crystal & method & shortest C–Mo bond length between adsorbate and surface [Å] & maximum C–C bond distance in the adsorbate [Å] \\
\hline
CCCHCHCHCC adsorbed on Mo(110) & rev-vdW-DF2 & 2.02 & 1.43 \\